DFT results

We ran r²SCAN+rVV10 on the (110) PaHfTc$_{2}$ surface (Fm-3m) and found that its γ$_{surf}$ is 2.10 J/m².
We ran DFT (r2SCAN) on the (100) LiSiBO$_{4}$ surface (I-4) and found that its γ$_{surf}$ is 1.22 J/m².
When the (0001) surface of BaLaCu4 (P6/mmm) (another cut) is calculated with DFT (r2SCAN), the γ$_{surf}$ is 0.83 J/m².
When the (01-12) ThCu$_{2}$P$_{2}$ surface (P-3m1) is calculated with r²SCAN+rVV10, the γ$_{surf}$ is 1.01 J/m².
We ran r²SCAN+rVV10 on the (001) ScPdSb surface (P4/nmm) and found that its γ$_{surf}$ is 0.84 J/m².
When the (211) CsCl-type ScPd surface is calculated with DFT (PBE), the γ$_{surf}$ is 1.32 J/m².
We ran DFT (PBE) on the (110) B2 SmRh surface and found that its γ$_{surf}$ is 1.09 J/m².
We ran DFT (r2SCAN) on the (331) pyrochlore Sm$_{2}$Ti$_{2}$O$_{7}$ surface and found that its γ$_{surf}$ is 1.16 J/m².
We ran DFT (PBE) on the (11-21) LaSi$_{2}$ surface (P6/mmm) and found that its γ$_{surf}$ is 0.78 J/m².
We ran r²SCAN+rVV10 on the (100) surface of pyrite FeS2 (Pa-3) (no spin) and found that its γ$_{surf}$ is 1.47 J/m².
When the (10-12) Er$_{5}$Pt$_{3}$ surface (P6$_{3}$/mcm) is calculated with DFT (r2SCAN), the γ$_{surf}$ is 1.01 J/m².
When the (112) CaAu surface (I4$_{1}$/amd) is calculated with DFT (PBE), the γ$_{surf}$ is 0.55 J/m².
We ran DFT (r2SCAN) on the (001) surface of TaP2 (C2/m) and found that its γ$_{surf}$ is 2.06 J/m².
We ran DFT (r2SCAN) on the (103) SrTh$_{3}$Au$_{2}$ surface (P4/mmm) and found that its γ$_{surf}$ is 0.97 J/m².
We ran DFT (r2SCAN) on the (010) surface of SmAlO3 (Pnma) and found that its γ$_{surf}$ is 1.74 J/m².
We ran r²SCAN+rVV10 on the (010) LiRaPt$_{2}$Al$_{2}$ surface (Cmmm) (another cut) and found that its γ$_{surf}$ is 0.83 J/m².
We ran DFT (PBE) on the (10-14) SrTaN$_{2}$ surface (R-3m) and found that its γ$_{surf}$ is 0.59 J/m².
We ran r²SCAN+rVV10 on the (010) surface of Mo2Zn3B2 (Cmmm) (another cut) and found that its γ$_{surf}$ is 1.51 J/m².
We ran r²SCAN+rVV10 on the (20-1) CsSiHSe surface (C2/m) and found that its γ$_{surf}$ is 0.32 J/m².
We ran r²SCAN+rVV10 on the (110) RbCoS$_{2}$ surface (C2/c) and found that its γ$_{surf}$ is 0.28 J/m².
When the (110) ThRhBC surface (P4/nmm) is calculated with DFT (r2SCAN), the γ$_{surf}$ is 1.65 J/m².
We ran r²SCAN+rVV10 on the (001) NbSn$_{2}$ surface (Fddd) and found that its γ$_{surf}$ is 1.26 J/m².
We ran DFT (r2SCAN) on the (001) surface of Mg5Pd4Pt2Hg (P4mm) (another cut) and found that its γ$_{surf}$ is 1.18 J/m².
When the (100) NaY$_{2}$Ru surface (Fm-3m) (another cut) is calculated with r²SCAN+rVV10, the γ$_{surf}$ is 1.08 J/m².